At the PBEsol on HSE06 geometries level, Ti replacing Al next to C replacing N in AlN (charge +1, spin 1/2, about C3v symmetry, nucleus: Al with 4 N at 1.89 to 1.90 Å, 4.32 Å from the atom with the most spin, mean of 6 alike) (remark: the sign means little, as η is near 1) shows a quadrupole coupling eQVzz/h of ²⁷Al of 1.28 MHz.
At the r2SCAN on HSE06 geometries level, the Hf vacancy next to Ti replacing Hf in hafnon (HfSiO4) (charge -1, spin 1/2, about C1 symmetry, nucleus: Si with 4 O at 1.58 to 1.66 Å, 3.21 Å from the atom with the most spin) (remark: this charge is never the stable one) shows a net spin on the atom (in its Voronoi cell) of -0.001 electrons.